DFT results

According to r²SCAN+D3(BJ), hexagonal Sb₂Te (P3̄m1) has a density of states within about 0.2 eV of the Fermi energy of 0.071 states/eV per atom. At the PBEsol level, BeCN₂ (I4̄m2) (uniaxial [001] strain of +2%) shows a V/N of 9 Å³/atom.